According to r2SCAN, high-temperature tetragonal niobium oxyphosphate has a K_0 of 110 GPa.

At the revPBE level, bcc strontium shows a K_0 of 18 GPa. Experiment gives Sr (fcc, Fm-3m) a bulk modulus of 11.8 GPa (293 K, adiabatic).

At the PBEsol level, orthorhombic AlGa3As3Sb (space group Pmm2) shows a K_0 of 65 GPa.

According to PBEsol, tetragonal Mg2CdZnO4 (space group P4/mmm) has a K_0 of 159 GPa.

At the PET-OMat-S (machine-learned potential) level, monoclinic V2RuIrO8 (space group P2/m) (remark: doubtful: it relaxed to a cell whose proportions differ from the given one's by over 8%) shows a K_0 of 221 GPa.

According to LDA, rock-salt calcium selenide has a K_0 of 57 GPa. Measurements on it find a bulk modulus of 51 GPa.

According to MACE-MPA-0 (machine-learned potential), monoclinic In4N3BrCl2 (space group Cm) (remark: doubtful: it relaxed to a cell whose proportions differ from the given one's by over 8%) has a K_0 of 27 GPa.

According to PBEsol, orthorhombic Cd2MnS3 (space group Imm2) has a K_0 of 64 GPa.

At the MACE-MPA-0 (machine-learned potential) level, monoclinic In2Al3P2As3 (space group Cm) shows a K_0 of 75 GPa.

At the PET-OMat-S (machine-learned potential) level, monoclinic ScAl2InN4 (space group Cm) shows a K_0 of 149 GPa.

At the MACE-MPA-0 (machine-learned potential) level, orthorhombic TaWMo2Si8 (space group Pmmm) shows a K_0 of 249 GPa.

According to SevenNet-0 (machine-learned potential), trigonal Si3GeSn2 (space group P3m1) has a K_0 of 52 GPa.